First-principles data

Calculations on Hg substituting for Ag (10-fold site) in SrAgO2 (space group C2/m) (1 in 6) with r2SCAN meta-GGA yield a length of lattice vector a of 7.248 Å, a unit-cell parameter b of 9.582 Å, a cell length c of 3.586 Å and a relative change in volume per atom of 0.997 %.
Calculations on the (11-20) surface of BaRh2In (space group R-3m) (11.5 Å slab) with r2SCAN+SOC yield a density of electronic states g(E) within roughly 0.2 eV on either side of the Fermi level of 0.589 states/eV per atom.